Simulation summary

* hexagonal TiPtSi [P6_3mc]: PET-OMat-S (machine-learned potential) formation energy -0.91 eV atom⁻¹
* trigonal CaYAg2Sn2 [P-3m1]: r2SCAN+D3(BJ) electronic DOS in a window of about ±0.2 eV centered on the Fermi energy 0.421 states/eV per atom
* Ta3Mn2Pd [P4/mmm]: HSE06 (remark: doubtful: the average over energy may be far from the value at the Fermi level itself, and can even change the other way) electronic DOS in a window of about ±0.2 eV centered on the Fermi energy 0.360 states/eV per atom
* tetragonal Mn4NiIn5 [P4/mmm]: v2-sregTM total magnetic moment per atom 1.36 μB/atom
* rhombohedral Sr4N2HBr [R-3m]: PBEsol formation energy -1.07 eV atom⁻¹
* triclinic C12H4I4O2S4 [P-1], +0.5% (100) biaxial strain: r2SCAN+rVV10 E(ε) − E(0) 0.078 meV/atom, avg. in-plane stress (+ = tension) 0.167 GPa
* triclinic Cs4AuI2Cl [P-1]: HSE06 theoretical energy band gap 3.84 eV
* monoclinic Cd3Mg2STe4 [Cm]: r²SCAN V/N 32.3 A^3/atom
* tetragonal MnCo2Tl3 [P4/mmm]: AM05 electronic DOS in a window of about ±0.2 eV centered on the Fermi energy 0.968 states/eV per atom, DOS spin polarization near E_F -35.40 %, maximum local spin moment 3.362 μB
* Ti4Ir2Si3Ge [Imma]: r²SCAN V/N 14.8 A^3/atom
* ZrRuCoGa [P-42m]: r²SCAN (remark: doubtful: it includes the strain energy of another functional's geometry) E − E(F-43m ordering) -8.054 meV/atom
* tetragonal Ca2ScAg4Ge3 [P-4m2]: HSE06 V/N 21.4 A^3/atom
* cubic Hf2CrMn [Fm-3m], uniaxially strained by -3% along [111], zero transverse strain: MACE-MPA-0 (machine-learned potential) E(ε) − E(0) 9.154 meV/atom, uniaxial normal stress (compression negative) -6.214 GPa
* monoclinic C26H8F4N4S2 [P2_1/c], under an applied pressure of 0.5 GPa: HSE06+D3 theoretical energy band gap 0.77 eV
* VSn2PtS8 [P-3m1], spins ferromagnetic: HSE06 total magnetic moment per atom 0.08 μB/atom
* monoclinic CaCdAs [C2/m]: HSE06 density ρ 4.842 g/cc, average nearest-neighbour interatomic distance 2.823 angstrom, length of lattice vector a 10.26 angstrom, unit-cell parameter b 4.312 angstrom, c-axis length 7.196 angstrom, β angle of the conventional unit cell 101.4 deg
* orthorhombic Ta2MoO8 [Cmm2], strained +6.75% in shear between [010] and [001]: PBEsol (remark: doubtful: the cells may differ in a second way, such as a distortion that only some of them made, so their differences needn't come from the stated change) theoretical E_g (direct) 1.576 eV
* orthorhombic Co5CuIn6 [Cmmm]: r²SCAN (remark: doubtful) lowest zone-center optical phonon frequency (negative if imaginary) 64.72 cm⁻¹
* cubic MnRhCoAl [P-43m]: LDA electronic DOS in a window of about ±0.4 eV centered on the Fermi energy 0.698 states/eV per atom, DOS spin polarization near E_F 65.36 %, maximum local spin moment 2.872 μB, E − E(F-43m ordering) 45.98 meV/atom
* Hf4SnS9Se [P3m1]: HSE06+D3 theoretical E_g (direct) 2.189 eV, directionally averaged hole effective mass (harmonic mean) 0.318 mₑ
* Pt8SeS7 [P1], -0.8% uniaxial strain along [010]: HSE06 theoretical energy band gap 1.18 eV
* orthorhombic YTaN2O [Ima2]: PBEsol directionally averaged hole effective mass (harmonic mean) 1.584 mₑ, polycrystalline shear modulus in the Voigt-Reuss-Hill approximation 107.2 GPa, Young's modulus (Voigt–Reuss–Hill average) 277.6 GPa, ΔE relative to P21/c 34.54 meV/atom, Poisson's ratio (Hill) 0.295
* monoclinic InGa4N4Sb [Cm]: SevenNet-l3i5 (machine-learned potential) (remark: without LO-TO splitting) highest-frequency Γ mode without LO–TO splitting 469 cm⁻¹
* tetragonal Y2W [I4/mmm], under an applied pressure of 2 GPa: SevenNet-0 (machine-learned potential) (remark: without LO-TO splitting) highest-frequency Γ mode without LO–TO splitting 174 cm⁻¹